Computed values

Crystal & Space group & Case & Theory & Remark & Result \\
\hline
second intermediate (Int2) in aqueous F⁻ cleavage of the Si-Si bond in the Si(OH)₃-SiH₂SiH₃ silicon cluster model & - & 3 further explicit waters, etchant at 1 mol/L, associative path; at this point: with the bond broken and a new group on the center & B3LYP-D4/C-PCM & - & Si–Si distance to the leaving group 4.047 Å; silicon–fluorine distance in the new bond 1.616 Å; ∠(new bond, bond to LG) 155 ° \\
bare TiN(100) & - & Si atom (bonded to 4 O, and to N of the surface) of intact adsorbed Si(OEt)4, coverage 0.86 per nm² & PBEsol ΔSCF on r2SCAN+rVV10 geometries & its lab check passed, but had no case like this; the hole is probably overscreened in this small cell & Si 2p3/2 core-level binding energy (CLBE, Fermi-level reference, aligned to one measured peak) 102.82 eV \\
W on Ga's site with added H near the interface of amorphous Al2O3 on amorphous InGaZnO4 & - & 2.6 Å into the amorphous InGaZnO4 from interface 2 & r²SCAN & one site in one model; includes a wider rearrangement of the stack; an unsure charge correction; its depth differs with its charge; not checked against measurements & H dissociation energy to interstitial H 4.7 Å into a-InGaZnO₄, E_F at the VBM of a-InGaZnO₄ -0.10 eV; energy to release H to an interstitial site 4.7 Å into amorphous InGaZnO₄, Fermi level at mid-gap of amorphous InGaZnO₄ -0.10 eV; H binding energy relative to interstitial H 4.7 Å into a-InGaZnO₄, positive if bound, E_F at the CBM of a-InGaZnO₄ -0.10 eV \\
magnesium zinc selenide MgZnSe₂ & #115 & Co_Mg center, an ordered alloy & r2SCAN+rVV10 with HSE06 band edges & less sure for a partly filled d or f shell; the host's gap may be too narrow; this method missed its lab check & (0/+) CTL above the VBM 0.27 eV; (0/+) CTL below the CBM 2.67 eV; (-/0) CTL above the VBM 2.68 eV; (-/0) CTL below the CBM 0.26 eV \\
reaction Ir(cod)(Cp)* → Ir(Cp)* + cod* on Ir(211) precovered with 5.5 H per nm² & - & 1.82 nm² cell, cod: 1,5-cyclooctadiene & r2SCAN+rVV10//rev-vdW-DF2 & the same calculation in rev-vdW-DF2 missed its lab check on clean surfaces' barriers; the barrier may be far too high, as the path may not begin at the reactant's lowest pose; the clean surface was searched harder than the layer; DFT didn't follow the whole path; the clean surface's value is doubtful & transition-state destabilization relative to the clean surface, both energies referenced to the gas (positive = less stable) -1.31 eV \\
additional Ar atom in a-Ti₃₇Al₂₇C₃₆ & - & in one cell, at the highest saddle of the easiest endless path, with nearby atoms Ti 2.30, C 2.48, Al 2.56, Ti 2.63 Å away, without zero-point energy & r²SCAN & not checked against measurements; a site's energy may be too low, if the glass itself settled; a saddle's energy may be too low, if the glass itself settled; a most stable site has a host atom moved to another place, and a lower one may have been missed; an unconverged hop may be higher; for H in metallic glasses such barriers are mostly above the measured ones; a learned potential made the glass & diffusion activation energy 3.32 eV \\
amorphous phase of GeO₂ & - & one NH3 molecule, at one cell's lowest site, centred 2.35 Å from the nearest atom of the undisturbed glass, closest contact N to Ge 2.09 Å & rev-vdW-DF2 on r2SCAN+rVV10 geometries & not checked against measurements; a learned potential made the glass & solution energy (relative to the free gas, negative if bound) -1.13 eV \\
a parallel bilayer of CdI2-type ZnBr2 on HfSe2 sliding from AbC AbC to AbC BcA stacking & - & sites lettered from the bottom, anions in capitals, strained to a common lattice & HSE06-D3(BJ) on r2SCAN+rVV10 geometries & not checked against measurements & change in the electrostatic potential rise from the vacuum below to the vacuum above -34.1 mV; reversible 2D polarisation P_⊥ (half the absolute change in perpendicular dipole moment per unit area) 0.151 pC/m \\
reactant complex (RC) for the ligand-exchange reaction GaH₂(CH₃) + AlH₃ → GaH₃ + AlH₂(CH₃) in the gas phase & - & singlet & ωB97M-V//ωB97X-D3(BJ) & not checked against measurements & 298 K enthalpy referenced to the isolated reactants -121.1 kJ/mol \\
oxygen vacancy in amorphous mixed In–Ga oxide, metal ratio In:Ga = 1:1 & - & 180-atom sample no. 7 & HISS & a learned potential made the glass; not checked against measurements & CTL (+2/0) depth from the CBM, most stable site at each charge 0.00 eV \\
initially clean α-Al₂O₃(11̄02) slab in which 1.6 oxygen atoms per nm² have each been exchanged for 2 Cl & - & reaction O(surface) + 2 HCl(g) → 2 Cl(surface) + H2O(g), 1.22 nm² cell & RPBE//r2SCAN+rVV10 & not checked against measurements; a rebuilt layer, which a real surface needn't reach & ΔE_r averaged over coverage from 0 to this value -1.07 eV; mean reaction energy between 0.8 nm⁻² and this coverage -1.40 eV \\
fluorinated MgO(111), with 13.1 F per nm² & - & reaction Mg* + F* + HCl(g) → MgCl* + HF(g) at a top Mg atom (originally bonded to 3 O and 3 F), 1.22 nm² cell & rev-vdW-DF2//r2SCAN+rVV10 & not checked against measurements & reaction energy of ligand uptake 0.75 eV \\
amorphous indium gallium zinc oxide with an atomic ratio of In:Ga:Zn = 1:3:6 & - & Zn atom (bonded to 4 O; 3.51 Å from the defect) at interstitial H (charge -1; as H on metal; nearest metals Ga at 1.6 Å, Ga at 2.0 Å, Ga at 2.9 Å, In at 3.0 Å and Zn at 3.3 Å) & LAK on r2SCAN geometries & such values missed their lab check; a learned potential made the glass; usually not the lowest form at this charge & ⁶⁷Zn quadrupolar coupling constant C_Q 26.7 MHz \\
4H-SiC(0001) surface with 1 ML OH (one per outermost Si atom) & - & ordered monolayer of the silanetriol C6H8O3Si (O-H* + R-Si(OH)3 → O-Si(OH)2R* + H2O, R = phenyl) & r2SCAN+rVV10 on rev-vdW-DF2 geometries & this kind of calculation missed its lab check; on the hexagonally stacked one of this polytype's two terraces; the silanes aren't cross-linked & most stable coverage by energy per molecule (among 3.49, 4.07 and 4.88) 3.49 molecules/nm² \\
diffusion of the Si vacancy along the coincidence interface of tetragonal MoSi2(110) with bcc Ta(110) & - & matched at 3:7 surface cells, rotated by 24.7°, Ta strained by 1.4% and -3.1% & GGA-PBEsol & the same calculation in r2SCAN missed its lab check; an idealized interface & E_segr vs the same defect in bulk MoSi₂ (<0 = bound) -0.14 eV \\
TaC & Fm-3m & dissolved Mg, rich limits set by the pure elements or spontaneous vacancies, ignoring other compounds & optB86b-vdW on r2SCAN geometries & not checked against measurements & activation energy for interstitial diffusion at equilibrium under Ta-rich conditions, referenced to the most stable site 10.76 eV; activation energy for interstitial diffusion at equilibrium under C-rich conditions, referenced to the most stable site 11.35 eV \\
Si₃N₄/Al₀.₂₅Ga₀.₇₅N stack with interfaces on the polar Al₀.₂₅Ga₀.₇₅N faces & - & N dangling bond (backed by two Si) (charge +1; 3.4 Å into the amorphous Si3N4 from the interface at the N face (000-1) of Al0.25Ga0.75N; nearest its centre are N at 0.0 Å, N at 1.5 Å and Si at 1.8 Å) in a stack & PBEsol on HSE06 geometries & atoms' shifts narrowly missed their lab check; one small model of the interface; the defect has rebonded away from its first site & defect-induced N 1s BE shift in the initial-state approximation (one atom, 3.3 Å from the defect center) 0.57 eV; defect-induced Si 2p BE shift in the initial-state approximation (one atom, 3.3 Å from the defect center) 0.20 eV; defect-induced N 1s BE shift in the initial-state approximation (one atom, 3.5 Å from the defect center) 0.28 eV \\
Pt on Ni's site in amorphous Ni50Zr50 & - & mean over sites & RPBE on r2SCAN geometries & the same calculation in r2SCAN missed its lab check; a learned potential made the glass; only 2 sites gave a value; sites were chosen for an easy hop of the host's atom & ΔQ relative to Ni self-diffusion (ΔE_m − E_b, vacancy mechanism, E_b > 0 for attraction) -0.15 eV \\
CH₃C(CH₃)O* + O* → CH₃C(CH₂)O* + OH* step on the (110) surface of W & - & - & RPBE//rev-vdW-DF2 & - & reaction barrier referenced to the separately adsorbed reactants 1.41 eV \\
amorphous In-Ga oxide (In:Ga = 2:1) & - & 18 non-hydroxyl O atoms (those within 4 Å of the defect) at an O vacancy holding two H (charge +2; as one H on metal and a hydroxyl; the missing O was bonded to 4 In; nearest metals In at 2.1 Å, In at 2.2 Å, In at 2.5 Å, In at 2.6 Å and Ga at 3.6 Å) & r²SCAN & not checked against measurements; a learned potential made the glass; without the cell's charged background, about 0.2 eV higher per unit of positive charge & mean initial-state chemical shift in O 1s binding energy with respect to the same sites in the defect-free host 0.16 eV \\
monoclinic hafnium(IV) oxide & - & Si_Hf–Cuᵢ, charge +2, spin 1/2, about C1 symmetry, nucleus: Hf with 7 O at 2.04 to 2.26 Å, 3.97 Å from the atom with the most spin & DD-PBE0 on HSE06 geometries & hardly checked against measurements for such a metal; the isotropic part lacks core polarization & ¹⁷⁷Hf Fermi contact hyperfine interaction 2.73 MHz; ¹⁷⁷Hf dipolar HFC A_dip (A∥ = A_iso + 2A_dip) 0.80 MHz \\
oxidative addition reaction Mo(CH₂CHCHCH₂)₂ + NH₃ → MoH(CH₂CHCHCH₂)₂(NH₂) in the gas phase & - & - & ωB97X-D3(BJ) & - & first reactant's Hirshfeld charge on molybdenum 0.45 e; R_N–H (reacting bond in reactant 2) 1.01 Å; MBO of the reacting N–H bond in reactant 2 1.00; N Hirshfeld charge (reactant 2) -0.33 e \\
bilayer of α-In2Se3-type In2Te3 (fourfold side down) in AbBcA CaAbC stacking & - & sites lettered from the bottom, anions in capitals & optB86b-vdW & not checked against measurements; rough, as the gap is nearly or fully closed; a layer's own planes slip at some shifts, so it may keep its form only by symmetry & electrostatic potential jump from the vacuum below to the vacuum above -1389.9 mV; interlayer shear mode of rigid layers 10.4 cm⁻¹; interlayer breathing mode of rigid layers 19.1 cm⁻¹ \\
short-circuited capacitor of tetragonal P4mm PbTiO₃ (001) between a SrO-terminated SrRuO₃(001) bottom electrode and an Ir(001) top electrode & - & 17 cation planes thick, ending in TiO2, cubic perovskite SrRuO3 and fcc Ir strained to fit the film, abrupt single-domain model, polarized away from the top interface, planes counted from the interface that the polarization points away from & r2SCAN+rVV10 & not checked against measurements & avg. cation Bader charge, cation plane no. 7 2.30 e; avg. cation Bader charge, cation plane no. 8 1.43 e; avg. cation Bader charge, cation plane no. 9 2.30 e; avg. cation Bader charge, cation plane no. 10 1.43 e; avg. cation Bader charge, cation plane no. 11 2.30 e; avg. cation Bader charge, cation plane no. 12 1.43 e \\
amorphous indium gallium zinc oxide with an atomic ratio of In:Ga:Zn = 1:2:1 & - & O atom (bonded to 3 Ga; 2.85 Å from the defect) at interstitial H (charge +1; as a hydroxyl; nearest metals Ga at 2.3 Å, Ga at 2.4 Å, In at 2.8 Å, Ga at 2.9 Å and In at 3.0 Å) & r²SCAN & not checked against measurements; a learned potential made the glass; includes a lasting rearrangement of the glass; without the cell's charged background, about 0.2 eV higher per unit of positive charge; with the core hole its sign may differ & initial-state chemical shift of the O 1s binding energy from its mean in the defect-free film 0.14 eV; initial-state chemical shift of the O 1s XPS binding energy from the same atom's defect-free value 0.19 eV \\
C-segregated Ru(0001)/α-quartz SiO₂(0001) coincidence interface, O-terminated & - & one solute atom per 0.82 nm², matched at 13:4 surface cells, rotated by 13.9°, SiO2 strained by -0.9% and -0.9% & RPBE & the same calculation in r2SCAN missed its lab check; an idealized interface, with no sites tried inside the SiO2; the fracture surfaces are metastable; the bare oxygen-rich face may have a lower form & effect of solute on work of separation, per solute atom, Rice-Wang (positive = cohesion-enhancing, negative = embrittling), Ru-side fracture surface carrying the solute -0.28 eV \\
amorphous In-Ga-Zn oxide (In:Ga:Zn = 3:1:2) & - & O atom (bonded to 1 In, 1 Ga and 1 Zn; 2.03 Å from the defect) at interstitial H (charge +1; as a hydroxyl; nearest metals Zn at 2.5 Å, In at 2.5 Å, In at 2.8 Å, In at 2.9 Å and Ga at 2.9 Å) & LAK on r2SCAN geometries & such values missed their lab check; a learned potential made the glass & nuclear quadrupole coupling constant C_Q of ¹⁷O 3.50 MHz \\
GaAlAs₂:Be (P-4m2, [Be] = 6.8×10²⁰ cm⁻³, 6.25% of Ga sites) & - & ordered alloy, periodic array of neutral dopants, at the undoped r2SCAN lattice, no spin-orbit coupling & LAK on r2SCAN geometries & not checked against measurements & dopant-induced shift of the lowest CBM sublevel 0.037 eV; unfolded spectral weight of the lowest component of the split conduction band minimum 50 %; ΔE of the second-lowest split CBM level (doped minus undoped) 0.095 eV; spectral weight of the second-lowest CBM-derived level 39 % \\
amorphous InZnO_x (In/Zn = 5/1) & - & In atom (bonded to 5 O and 1 H; to 6 O without the defect; 2.00 Å from the defect) at an O vacancy with one H 2.8 Å away (charge -1; as H on metal; the missing O was bonded to 2 In and 1 Zn; the metals nearest to the vacant site are In at 1.8 Å, Zn at 1.9 Å, In at 2.5 Å, Zn at 2.7 Å and In at 3.6 Å) & r²SCAN & not checked against measurements; a learned potential made the glass; it may ionize in a larger cell; metals trap two of the electrons, and in HSE06 such forms are almost never as stable as charge +1; without the cell's charged background, about 0.2 eV higher per unit of positive charge; with the core hole its sign may differ & initial-state chemical shift of the In 1s binding energy from its mean in the defect-free film -0.07 eV; initial-state chemical shift of the In 1s XPS binding energy from the same atom's defect-free value 0.03 eV \\
wurtzite aluminium nitride & #186 & Ge_Al–V_Al, charge -1, spin 1/2, about Cs symmetry, nucleus: Al with 4 N at 1.87 to 1.93 Å, 1.87 Å from the atom with the most spin, mean of 2 alike & HSE & the isotropic part lacks core polarization & ²⁷Al isotropic hyperfine coupling constant -28.5 MHz; ²⁷Al anisotropic hyperfine constant b (A∥ = a + 2b) 0.94 MHz \\
Ge(111), with one H on each top Ge atom & - & etch step (*Ge)GeF3 + HF(g) → *GeH + GeF4(g) (HF breaking the last Ge-Ge back bond), 1.25 nm² cell & r2SCAN+rVV10 & this method missed its lab check on barriers & ΔE‡ relative to the adsorbed reactants 1.99 eV; energy of the transition state with respect to the infinitely separated reactants 1.60 eV; reverse barrier from the adsorbed products 1.27 eV \\
stibnite diantimony trisulfide & #62 & Pᵢ center, with the pure elements as reservoirs & HSE & a lower state may be missing; not checked against measurements & defect formation energy with E_F halfway between the VBM and CBM 1.09 eV; favoured charge state with the Fermi energy at the middle of the band gap 3 e; formation energy (charge +3, Fermi level at VBM) -1.67 eV; formation energy (charge +1, Fermi level at VBM) 0.29 eV; formation energy (charge -1, Fermi level at VBM) 2.52 eV; formation energy (charge -3, Fermi level at VBM) 5.73 eV \\